Computed values

formula	symmetry	system	functional	remark	result
wurtzite AlN	P63mc	Ag on Al's site, charge +1, spin 3/2, about C3v symmetry, nucleus: N with 3 Al at 1.89 Å and 1 Ag at 2.13 Å, 2.13 Å from the atom with the most spin	r2SCAN on HSE06 geometries	-	e²Qq/h (¹⁴N) 3.58 MHz; Voronoi spin population of the atom 0.437 electrons
BN	F-43m	Si on B's site next to a vacancy of B, charge 0, spin 1, about Cs symmetry, nucleus: N with 3 B at 1.52 to 1.53 Å, with the most spin	r2SCAN on HSE06 geometries	-	e²Qq/h (¹⁴N) 2.49 MHz; Voronoi spin population of the atom 0.662 electrons
HfSiO4	I41/amd	N on O's site next to Y on Hf's site, charge 0, spin 1, about Cs symmetry, nucleus: N with 1 Si at 1.77 Å, 1 Hf at 2.23 Å and 1 Y at 2.68 Å, part of the defect and with the most spin	r2SCAN on HSE06 geometries	-	e²Qq/h (¹⁴N) -5.08 MHz; Voronoi spin population of the atom 1.629 electrons
hexagonal lanthana	P-3m1	(N_O + Ge_La) complex, charge +3, spin 1/2, on the O site with 4 La at a mean 2.39 Å, about C1 symmetry, nucleus: N with 1 O at 1.35 Å, 1 Ge at 1.91 Å and 2 La at 2.71 to 2.86 Å, part of the defect and with the most spin	DFT-HSE06	the sign means little, as η is near 1	e²Qq/h (¹⁴N) 4.01 MHz; quadrupolar asymmetry parameter ηQ 0.98